Calculated properties

According to DFT (r2SCAN), a Zn atom (bonded to 5 O; 3.52 Å from the defect) at interstitial H (charge +1; as a hydroxyl; nearest metals Zn at 2.4 Å, In at 2.5 Å, Ga at 2.5 Å, Ga at 2.5 Å and Zn at 2.6 Å) in amorphous 2:1:2 indium-gallium-zinc oxide (remark: such values missed their lab check; a learned potential made the glass) has an electric quadrupole interaction constant C_Q(⁶⁷Zn) of -18.9 MHz and an EFG asymmetry parameter η of 0.29.

According to hybrid DFT (HSE06), a Li-on-Zn substitution adjacent to a H interstitial (Li<sub>Zn</sub>–H<sub>i</sub>) in InGaZnO<sub>4</sub> (space group P2/m) (no cation disorder, lowest-energy defect geometry at each charge) (remark: not checked against measurements) has an algebraically smallest eigenvalue of P<sub>ij</sub>, the elastic dipole tensor, in the 0 charge state (positive if the crystal expands) of -3.8 eV, a middle principal value of the elastic dipole tensor P<sub>ij</sub> at q = 0 (positive = expands the crystal) of -0.5 eV and a highest principal component of the elastic dipole tensor, P<sub>max</sub> (charge state 0, positive for expansion of the host) of 3.3 eV.

At the RPBE//rev-vdW-DF2 level, the reaction Ni(tmeda)(CH3)Cl* + H* → Ni(tmeda)Cl* + CH4* on Al/Ni-terminated NiAl(110) (tmeda: tetramethylethylenediamine) (remark: a bond is so stretched that an adsorbate may be little more than its pieces; a lower minimum lies just before the saddle) shows an activation energy E<sub>a</sub> (reference: reactants adsorbed separately) of 0.18 eV.

At the transition-state theory on HSE06-D3(BJ)//r2SCAN+rVV10 level, the etch step (*O)3SiCl + H2O(g) → (*O)3Si(OH) + HCl(g) (H2O replacing Cl) on (101) surface of α-cristobalite SiO<sub>2</sub> with 4.9 Cl/nm² (periodic surface cell, 1.63 nm² in area) (remark: r2SCAN+rVV10 missed its lab check on barriers; a higher saddle may lie on the way) shows a base-10 logarithm of the forward rate per unoccupied site in s⁻¹, from the gas at 1 Torr, 25 °C of -8.9, a base-10 logarithm of the forward rate per unoccupied site in s⁻¹, from the gas at 1 Torr, 250 °C of -4.2, a base-10 logarithm of the forward rate per unoccupied site in s⁻¹, from the gas at 1 Torr, 600 °C of -1.6, a log10(k/s⁻¹) from the adsorbed state at 25 °C of -2.0 and a log10(k/s⁻¹) from the adsorbed state at 250 °C of 3.7.

At the CCSD(T)//PBE0-D3(BJ) level, the gas-phase reaction AlH(CH3)Cl → Al(CH3) + HCl (remark: the same calculation in ωB97M-V missed its lab check) shows a molar enthalpy of reaction at 298 K of 268.4 kJ mol⁻¹.

At the PBEsol on rescaled r2SCAN geometries level, cleavage fracture on a (111) plane decorated with Ge_Rh substitutional defects in Rh (space group Fm-3m) (1 Ge per 4 primitive in-plane unit cells (planar density 4.0 × 10¹⁴ cm⁻²), electrically neutral cell, fracture plane between layers initially 2.19 Å apart) (remark: not checked against measurements) shows an energy per unit cross-sectional area to cleave into two relaxed surfaces of 4.35 J m-2.

According to transition-state theory on rev-vdW-DF2//r2SCAN+rVV10, the reaction O-H* + Ru(tmm)(CO)3 → O-Ru(CO)3(tmm·H)* (Ru(tmm)(CO)3 = tricarbonyl(trimethylenemethane)ruthenium) at a full inhibitor layer of aniline (bound by aniline + OH* → C6H6N* + H2O; 4.2 per nm²), less one molecule per cell, on Cu native-oxide surrogate, Cu<sub>2</sub>O(100) with 5.6 bridging OH per square nanometer (1.43 nm² supercell, gas pressure 10 Pa) (remark: not checked against measurements; from a constrained structure, not a true saddle; with estimated vibrations) has a base-10 logarithm of the unimolecular rate constant from the adsorbed state in s⁻¹ at 250 °C of -5.4.

At the ωB97M-V//ωB97X-D3(BJ) level, the entrance-channel complex of the gas-phase CH<sub>3</sub>CH<sub>2</sub>OH + Si(NH<sub>2</sub>)(OSiH<sub>3</sub>)<sub>3</sub> → NH<sub>3</sub> + Si(OSiH<sub>3</sub>)<sub>3</sub>(OCH<sub>2</sub>CH<sub>3</sub>) reaction (singlet; second reactant: a molecular model of an amino group on oxide; surface modeled: silicon oxynitride) (remark: not checked against measurements) shows an enthalpy at 298 K with respect to the infinitely separated reactants of -33.2 kJ mol⁻¹.

According to PBE0-D3(BJ)//ωB97X-D3(BJ), the gas-phase dissociative electron attachment e⁻ + Mg(iPr)Cl → Mg(iPr)⁻ + Cl (remark: not checked against measurements) has a thermodynamic threshold energy at 0 K of 3.85 eV.

At the hybrid DFT (HSE06) level, a Sn-on-Al substitution (Sn<sub>Al</sub>) in zincblende AlAs (charge state +1) shows a d(Sn–As) for the 4 closest As atoms of 2.59 Å and a harmonic tin–arsenic stretch constant for the 4 closest arsenic atoms of 6.9 eV/Å².

At the DFT (r2SCAN) level, wurtzite GaN with Gd on 33.3% of the cation sites ((0001) film at +2% biaxial strain, one quasi-random Ga32Gd16N48 cell) (remark: not checked against measurements) shows a static relative permittivity ε<sub>r</sub> normal to c at constant strain of 12.70 and an ε<sub>33</sub>^S (static) of 16.62.

At the HSE06 on r2SCAN geometries level, a Zn atom (neighbours O at 1.95, 1.98, 2.04 and 2.05 Å; nearest metal Zn at 2.91 Å; 2.74 Å from the defect) at interstitial H (charge 0; as H on metal; nearest metals Zn at 1.8 Å, Zn at 2.4 Å, Zn at 2.4 Å, Zn at 2.7 Å and Zn at 3.1 Å) in amorphous 1:1:2 indium-gallium-zinc oxide (remark: a learned potential made the glass; this form is never the stable one in HSE06) shows a s-orbital spin population in the atom's PAW sphere of -0.002 electrons, a p contribution to the atom's net spin in its projector augmented-wave (PAW) sphere of -0.002 electrons and an atomic d spin population ρ<sub>d</sub> within the PAW radius of 0.000 electrons.

At the hybrid DFT (HSE06) level, a Pt-on-Mg substitution (Pt<sub>Mg</sub>) in rocksalt MgO (charge state 0, 2 unpaired spins) shows a direction-independent on-site spring constant k of platinum of 16.8 eV/Å².

According to PBE0-D3(BJ)//ωB97X-D3(BJ), the gas-phase abstraction Ni(dmap)2 + H → Ni(CH3N(CH3)CH2C(CH3)O)(dmap) + H2 (dmap: 1-dimethylamino-2-propoxide) (remark: the same calculation in ωB97M-V missed its lab check on transition metals' reaction enthalpies) has an enthalpy change from reactants to products at 298 K of -84.5 kJ mol⁻¹.

According to r2SCAN+rVV10, interstitial Pt inside the layer in free-standing monolayer 1T-PtSe2 (remark: the same atoms are lower as another defect; such values missed their lab check) has a (0/+) charge transition level above the VBM of 0.25 eV, a (0/+) charge transition level below the CBM of 1.32 eV, an ε(+1/0) vs. vacuum of -5.70 eV, a (-/0) charge transition level above the VBM of 1.37 eV, a (-/0) charge transition level below the CBM of 0.20 eV and an ε(0/-1) vs. vacuum of -4.58 eV.

At the rev-vdW-DF2 with HSE06 band edges level, P on F's site in rhombohedral YOF (space group R-3m) (with the pure elements as reservoirs) (remark: not checked against measurements) shows a formation energy with the Fermi level at midgap of 9.66 eV and a ground-state defect charge for E<sub>F</sub> − E<sub>V</sub> = E<sub>g</sub>/2 of 2 e.